DFT results

hexagonal ZrNbC2 (P-6m2, #187), P = 5 GPa; PBEsol+SOC; density of states within about 0.2 eV of the Fermi level: 0.507 states/eV per atom; mean Fermi velocity: 4.450 10⁵ m/s
tetragonal IrCoPb2 (P4/mmm, #123); GGA-PBEsol; density of states within about 0.2 eV of the Fermi level: 0.852 states/eV per atom; mean Fermi velocity: 3.074 10⁵ m/s; spin polarisation near the Fermi level: -31.20 %; largest spin moment on one atom: 1.253 μB
Mn2Mo3Pt2Ni3 (P4/mmm), +2% biaxial strain in the (110) plane; BEEF-vdW; density of states within about 0.2 eV of the Fermi level: 0.838 states/eV per atom; spin polarisation near the Fermi level: -6.83 %; largest spin moment on one atom: 3.472 μB
tetragonal RuPt3 (P4/nmm, #129); DFT-LDA; density of states within about 0.2 eV of the Fermi level: 1.315 states/eV per atom
cubic AlGa (Pm-3m, #221); GGA-PBEsol; density of states within about 0.2 eV of the Fermi level: 0.401 states/eV per atom; mean Fermi velocity: 16.13 10⁵ m/s; energy relative to the Amm2 structure: 21.48 meV/atom
tetragonal Fe2SbO (I4_1/amd, #141), in the unit cell of Fe2BiO; GGA-PBEsol; density of states within about 0.2 eV of the Fermi level: 0.981 states/eV per atom; largest spin moment on one atom: 2.417 μB
hexagonal Sc6RuTe2 (P-62m, #189), uniaxial [1-100] strain of -2.25%; rSCAN (remark: doubtful: the cells may differ in a second way, such as a distortion that only some of them made, so their differences needn't come from the stated change); density of states within about 0.2 eV of the Fermi level: 0.882 states/eV per atom
tetragonal Bi2FeAlO6 (P4/mmm, #123); PBEsol+SOC; density of states within about 0.2 eV of the Fermi level: 0.562 states/eV per atom; largest spin moment on one atom: 2.193 μB; largest orbital moment on one atom, in size: 0.020 μB
MoRu6Co3 (P3m1), +2% biaxial strain in the (10-10) plane; GGA-PBEsol; density of states within about 0.2 eV of the Fermi level: 1.038 states/eV per atom; spin polarisation near the Fermi level: -8.90 %; largest spin moment on one atom: 1.516 μB; energy relative to the unstrained cell: 16.80 meV/atom; mean in-plane stress, positive in tension: 10.02 GPa
monoclinic W3Mo2Ru3 (Pm, #6), P = 15 GPa; DFT-LDA; density of states within about 0.2 eV of the Fermi level: 0.965 states/eV per atom
Pd2CoNi4 (Imm2), on the lattice of Fe2CoNi4; HSE12s; density of states within about 0.2 eV of the Fermi level: 0.283 states/eV per atom; spin polarisation near the Fermi level: -27.52 %; largest spin moment on one atom: 2.402 μB
TiNb2Ir4Al (R-3m); optB88-vdW; density of states within about 0.2 eV of the Fermi level: 0.741 states/eV per atom
tetragonal La2Ir3CuGa4 (P-4m2, #115), (110) in-plane biaxial strain of +1%; GGA-PBEsol; density of states within about 0.2 eV of the Fermi level: 0.707 states/eV per atom; energy relative to the unstrained cell: 0.923 meV/atom; mean in-plane stress, positive in tension: 0.820 GPa
tetragonal CaRuC (P4/nmm, #129), P = 3 GPa; HSE; density of states within about 0.2 eV of the Fermi level: 0.229 states/eV per atom
rhombohedral Ta2CoNiSi2 (R-3m, #166); AM05; density of states within about 0.2 eV of the Fermi level: 0.880 states/eV per atom
hexagonal ScTiPt (P-62m, #189); BEEF-vdW; density of states within about 0.2 eV of the Fermi level: 0.798 states/eV per atom